DFT results

According to r²SCAN, Mg₇Ga in I4/mmm, #139 has a spectral width of the indefinite-permittivity range of 0.00 eV and a ⟨ε2^inter⟩ (800–2500 nm) of 71.
At the HSE level, Ba₃GaPu₂O₉ in P3̄m1, #164 shows a theoretical minimum direct band gap of 1.41 eV.